DFT results

According to PET-OMat-S (machine-learned potential), V_Mo^{×} in CrMo2WN4 in P-6m2 (32-atom simulation cell, with respect to the elemental phases) has a formation energy E_f of 0.52 eV.
At the r2SCAN level, a neutral Sr vacancy (20-fold site) in SrPt3 in R-3m (36-atom cell, Pt-rich) shows a formation energy E_f of 1.27 eV.
At the HSE06 level, V_Ir^{×} in IrMg6 in Cmcm (Ir-rich case, periodic cell with 42 atoms) (remark: doubtful: it includes the strain energy of another functional's geometry) shows a formation energy E_f of 2.06 eV.
At the PBEsol level, F_i^{×} in Fe2CdO4 in I4_1/amd (28-atom simulation cell, with respect to the elemental phases) (remark: doubtful: the cells may be in different spin or electronic states, so their differences needn't come from the stated change) shows a formation energy E_f of -1.75 eV.
At the PET-OMat-S (machine-learned potential) level, Ni_Au^{×} (12-fold site) in Au4Ni3 in I4/mmm (Ni-rich case, periodic cell with 35 atoms) shows a formation energy E_f of 0.55 eV.
At the r2SCAN level, a neutral Cu vacancy in CaCuZnAl in R3m (32-atom cell, from the pure elements) shows a formation energy E_f of 0.89 eV.
According to r2SCAN, V_Tl^{×} in TlRbC2O6 in R-3 (40-atom simulation cell, with respect to the elemental phases) has a formation energy E_f of 6.15 eV.
According to MACE-MPA-0 (machine-learned potential), V_P^{×} (site 2 of 2) in beta-KP2SbSe6 (40-atom simulation cell, with respect to the elemental phases) has a formation energy E_f of 1.06 eV.
At the OFR2 level, V_Pt^{×} (next to 4 Ni and 8 Pt) in AuNiPt4 in P4/mmm (24-atom simulation cell, with respect to the elemental phases) (remark: doubtful: it includes the strain energy of another functional's geometry) shows a formation energy E_f of 1.49 eV.
According to LDA, Al_i^{×} in Al5Ag3 in P2/m (Ag-rich case, periodic cell with 32 atoms) (remark: doubtful: it includes the strain energy of another functional's geometry) has a formation energy E_f of 1.89 eV.
According to LDA, V_Ga^{×} (next to 4 P) in ordered GaP0.625Sb0.375 in R3 (32-atom simulation cell, with respect to the elemental phases) (remark: doubtful: it includes the strain energy of another functional's geometry) has a formation energy E_f of 2.49 eV.
At the r²SCAN+SOC level, a neutral Cu vacancy (next to 7 Al and 3 Cu) in ZrCu5Al7 in C2 (26-atom cell, from the pure elements) (remark: doubtful: it includes the strain energy of another functional's geometry) shows a formation energy E_f of 1.07 eV.
At the HSE06 level, V_Mo^{×} (10-fold site) in Mo3Si4 in I4/mmm (Si-rich case, periodic cell with 35 atoms) (remark: doubtful: it includes the strain energy of another functional's geometry) shows a formation energy E_f of 3.44 eV.
At the PET-OMAD-S+D3(BJ) (machine-learned potential) level, V_S^{×} (site 3 of 6) in Sn4HfS6Se4 in P3m1 (45-atom simulation cell, with respect to the elemental phases) shows a formation energy E_f of 1.96 eV.
According to r2SCAN, V_Pd^{×} in Pd3Pt5 in R-3m (Pd-rich case, periodic cell with 32 atoms) has a formation energy E_f of 0.81 eV.
According to PET-OMAD-S (machine-learned potential), a neutral Zn-on-Pd antisite in SrPd2Zn in C2/m (36-atom cell, from the pure elements) has a formation energy E_f of 0.78 eV.
At the PET-OMat-S (machine-learned potential) level, Ni_Ru^{×} in Al4Cu2NiRu in Amm2 (32-atom simulation cell, with respect to the elemental phases) shows a formation energy E_f of 0.42 eV.
According to r2SCAN, O_i^{×} in Co6HfAs4 in P-6m2 (33-atom simulation cell, with respect to the elemental phases) (remark: doubtful: it includes the strain energy of another functional's geometry) has a formation energy E_f of 1.30 eV.
According to HSE06, V_C^{×} (next to 6 W) in W2Ti2C3 in R3m (28-atom simulation cell, with respect to the elemental phases) (remark: doubtful: it includes the strain energy of another functional's geometry) has a formation energy E_f of -0.80 eV.
According to PET-MAD-S 1.6 (machine-learned potential), Sb_P^{×} in Al3PAsSb in C222_1 (24-atom simulation cell, with respect to the elemental phases) has a formation energy E_f of 1.15 eV.
According to MACE-MPA-0+D3(BJ) (machine-learned potential), Li_i^{×} in YNaO2 in C2/c (32-atom simulation cell, with respect to the elemental phases) has a formation energy E_f of 0.32 eV.
At the optB88-vdW level, N_i^{×} in SnCu3Pt4 in I4/mmm (32-atom simulation cell, with respect to the elemental phases) (remark: doubtful: it includes the strain energy of another functional's geometry) shows a formation energy E_f of 3.07 eV.
According to r2SCAN, Al_i^{×} in Al3ZnBa in I4mm (45-atom simulation cell, with respect to the elemental phases) has a formation energy E_f of 1.42 eV.
According to r2SCAN, Hf_V^{×} in a sheet of ordered Hf0.5Ti0.5VSe4 (36-atom simulation cell, with respect to the elemental phases) (remark: doubtful: it includes the strain energy of another functional's geometry) has a formation energy E_f of -1.63 eV.
According to PBEsol, V_Nb^{×} in GaNb2C in R-3m (28-atom simulation cell, with respect to the elemental phases) has a formation energy E_f of 3.15 eV.
According to PET-OMat-S (machine-learned potential), a neutral In-on-Sc antisite (site 3 of 3) in Sc3InAl4N8 in Cm (32-atom cell, from the pure elements) has a formation energy E_f of 4.90 eV.
At the r²SCAN+D3(BJ) level, V_In^{×} in ordered BaIn0.5Ga1.5 in Fmmm (24-atom simulation cell, with respect to the elemental phases) shows a formation energy E_f of 1.72 eV.
At the PBEsol level, V_Nb^{×} in ordered ZrTa0.5Nb0.5N2 in P3m1 (32-atom simulation cell, with respect to the elemental phases) shows a formation energy E_f of 2.91 eV.
At the PBEsol+D3(BJ) level, V_P^{×} (site 2 of 4) in ordered Ga0.2Al0.8P0.8Sb0.2 in Cm (30-atom simulation cell, with respect to the elemental phases) (remark: doubtful: it includes the strain energy of another functional's geometry) shows a formation energy E_f of 3.55 eV.
At the PET-OMat-S+D3(BJ) (machine-learned potential) level, P_In^{×} (site 2 of 6) in In6N4PAs in P3m1 (36-atom simulation cell, with respect to the elemental phases) shows a formation energy E_f of 0.71 eV.
According to PBEsol, V_Mg^{×} (site 1 of 3) in CuAg4Mg5 in P4/mmm (40-atom simulation cell, with respect to the elemental phases) has a formation energy E_f of 1.62 eV.
According to rVV10, I_Te^{×} in CoTeI in Pmmn (24-atom simulation cell, with respect to the elemental phases) has a formation energy E_f of -0.02 eV.